First-principles data

We ran GGA-PBE on the point defect Sb(Se) in NiAs-type iron(II) selenide (substituted fraction x = 1/16) and found that its DOS within ~0.4 eV of E_F is 1.114 states/eV per atom, its near-E_F spin polarization is -43.35 %, its total spin moment per cell is 36.73 μB and its largest single-site spin moment (m_max) is 2.416 μB. We ran GGA-PBE on the (010) surface plane of ordered ZnS0.5Se0.5 (Pmc21) (13.7 Å thick) and found that its mean nearest-neighbor separation is 2.376 angstrom, its film thickness (nucleus to nucleus) is 11.78 angstrom and its minimum nearest-neighbour distance is 2.340 angstrom. We ran PET-OMAD-S (machine-learned potential) on Ir2MoRuSi8 (P2/m) (remark: doubtful: it relaxed to a cell whose proportions differ from the given one's by over 8%) and found that its cell volume per atom is 14.6 Å³ per atom. We ran r²SCAN on the (11-20) surface plane of HCdOCl (P63mc) (3.7 Å thick) and found that its conduction band minimum below the vacuum level is 3.81 eV. When Bi2La (Cmce) is calculated with r²SCAN (remark: doubtful: it includes the strain energy of another functional's geometry), the enthalpy of formation is -0.83 eV/atom. When Sb2Ga2Se4TeS (Pm) is calculated with r2SCAN+rVV10, the DOS within ~0.4 eV of E_F is 0.221 states/eV per atom. We ran MACE-MPA-0 (machine-learned potential) on PdNi (P-6m2) and found that its frequency of the lowest Γ-point optical mode (negative values denote imaginary frequencies) is 110.7 cm-1. When the (110) surface plane of ordered Sc0.5In0.5N (P4/mmm) (9.1 Å thick) is calculated with GGA-PBEsol, the ionization potential is 3.89 eV. We ran GGA-PBEsol on the neutral point defect V(Y) in InSc2YN4 (R3m) (32-site supercell) (remark: doubtful) and found that its total spin moment per cell is 0.433 μB and its largest single-site spin moment (m_max) is 0.125 μB. When L12 AgAu3 (Pm-3m) is calculated with WC, the DOS within ~0.4 eV of E_F is 0.267 states/eV per atom, the shear modulus (VRH average) is 37.18 GPa, the Hill Young's modulus E_H is 104.1 GPa and the alloy formation energy referenced to the Fm-3m phases of gold and silver is -43.57 meV/atom. We ran PBE+D4 on a sheet of In2SeS (P3m1) (1 layer) (remark: doubtful: it includes the strain energy of another functional's geometry) and found that its enthalpy of formation is -0.47 eV/atom. We ran r²SCAN on the (010) surface of AlGa5As6 (Cm) (18.3 Å film) and found that its conduction band minimum below the vacuum level is 4.06 eV. We ran PET-OMat-S (machine-learned potential) on the (010) surface plane of W3V2Ta (Cmmm) (6.7 Å thick) and found that its surface energy γ is 2.82 J m-2. We ran GGA-PBEsol on Au substituting for Tl in Zr3Tl (Pm-3n) (1 in 8) and found that its DOS within ~0.4 eV of E_F is 0.896 states/eV per atom. When the (110) surface plane of zinc-blende Si0.5Ge0.5 (slab thickness 3.9 Å, H-passivated) is calculated with r²SCAN, the slab thickness between the outermost non-H nuclei is 1.917 angstrom and the minimum interatomic distance excluding H atoms is 2.378 angstrom. When ordered In0.5Ga0.5Se0.5Te0.5 (Cm) is calculated with r²SCAN, the calculated E_g is 0.50 eV.